{"formula": "zinc-blende GaAs", "sg": "F-43m", "case": "B on Ga's site next to a vacancy of Ga, charge 0, spin 3/2, about Cs symmetry, nucleus: As with 4 Ga at 2.45 to 2.47 Å, 8.35 Å from the atom with the most spin", "xc": "HSE", "remark": "the ground state is unsure; rough, as it's sensitive to the k-mesh", "quadrupole coupling eQVzz/h of ⁷⁵As [MHz]": 16.9, "field-gradient asymmetry η": 0.12}